LiSbSe2 (R-3m), using the InSbSe2 cell parameters
functional: DFT-HSE06
theoretical direct band gap: 1.383 eV

LiH3N3C3Se3Cl (R3m)
functional: PBEsol0
theoretical bandgap: 2.65 eV